Calculated properties

Within rev-vdW-DF2, RuO(hfac) adsorbed on Ru(0001) (hfac: hexafluoroacetylacetonate) (remark: this method missed its lab check) is found to have a ΔE_f (vs. Ru(s), H2O(g), CH4(g), HF(g), H2(g)) of 8.73 eV.
CH2CH2OH on CH2CHCH2/Mo(110) at a precoverage of 2.7 CH2CHCH2/nm² (in-plane cell area 1.12 nm²) was studied in r2SCAN+rVV10//rev-vdW-DF2 (remark: the same calculation in rev-vdW-DF2 missed its lab check on clean surfaces), where its formation energy w.r.t. CH4(g) + H2O(g) + H2(g) equals 1.37 eV and its ΔE_ads relative to the clean surface (positive = weaker adsorption) equals 0.46 eV.
Within DD-PBE0, the O-site F dopant in a-InGaZnO4 (3 K/ps quench) (fourfold-coordinated O site, originally 1.88 Å from Ga, 2.02 and 2.10 Å from two Zn, 2.29 Å from In, Fermi level at the bottom of the conduction band, ½F2 and ½O2 as references) (remark: a learned potential made the glass; not checked against measurements; one site in one model) is found to have an E_f (q = +1) of -0.50 eV.
Within optB88-vdW//rev-vdW-DF2, CH2CNHCH2 adsorbed on Rh(111) (remark: the same calculation in rev-vdW-DF2 missed its lab check) is found to have a formation energy w.r.t. CH4(g) + NH3(g) + H2(g) of 2.61 eV.